First-principles data

crystal & space group & case & functional & volume [Å³ per atom] \\
\hline
monoclinic NS & P2$_{1}$/c & at 6 GPa & r2SCAN+D3(BJ) & 13.7 \\
orthorhombic Ga$_{2}$InP$_{3}$ & Cmc2$_{1}$ & under biaxial strain of -2.4% in the (100) plane & GFN1-xTB (tight binding) & 22.7 \\
trigonal C$_{3}$Ti$_{2}$WZr$_{3}$ & P3m1 & - & PET-OMAD-S (machine-learned potential) & 14.6 \\
rhombohedral F$_{6}$RbRh & R$\bar{3}$m & - & SCAN+rVV10 & 15.2 \\
CaCu2Zn3 & P6/mmm & - & r2SCAN meta-GGA & 16.1 \\
tetragonal BiF$_{2}$Sr$_{2}$ & I4/mmm & - & GAM & 25.5 \\
triclinic AsS$_{2}$Sc & P1 & - & DFT (PBEsol) & 22.8 \\
orthorhombic CaSe$_{3}$Sn & Pnma & - & r2SCAN+D3(BJ) & 25.4 \\
cubic Al$_{3}$Rh & Pm$\bar{3}$n & - & TPSS & 14.6 \\
tetragonal AuHfNbTa & I4/mmm & - & PET-OMat-S (machine-learned potential) & 18.9 \\
tetragonal AgAl$_{2}$Ta & P4/mmm & - & DFT-LDA & 15.7 \\
trigonal Ca$_{2}$MgO$_{3}$ & P$\bar{3}$m1 & - & PBEsol+D3(BJ) & 11.9 \\
cubic Cu$_{4}$HfIr & F$\bar{4}$3m & - & SCAN & 12.8 \\
tetragonal K$_{2}$O$_{4}$RbRe & I$\bar{4}$ & under biaxial strain of +0.8% in the (001) plane & r2SCAN meta-GGA & 19.4 \\
Be3ZnSe3Te & Pm & - & r2SCAN meta-GGA & 19.9 \\
tetragonal AuCu$_{2}$S$_{4}$Sb & I$\bar{4}$2m & [001] axis strained uniaxially by +2% & HSEsol & 20.2 \\
Fe3Ir4Ga & P4/mmm & - & HSE06 hybrid DFT & 13.7 \\
monoclinic Br$_{3}$Hg$_{2}$I & Cm & - & rVV10 & 33.8 \\
cubic CCr & Fm$\bar{3}$m & - & DFT-LDA & 8.0 \\
tetragonal Ag$_{2}$Cu$_{3}$Ta & P4mm & at 16 GPa & r2SCAN+D3(BJ)-ATM & 13.2 \\
tetragonal AgAs$_{2}$LiSr$_{2}$ & P$\bar{4}$m2 & - & DFT-LDA & 22.4 \\
trigonal Hg$_{6}$SSe$_{5}$ & P3m1 & - & PET-OMat-S (machine-learned potential) & 30.2 \\
tetragonal K$_{2}$O$_{4}$SiSr & I$\bar{4}$2m & - & DFT (PBEsol) & 16.6 \\
Zn2Si2PAs3 & C2 & +3% biaxial strain in the (001) plane & r2SCAN meta-GGA & 21.6 \\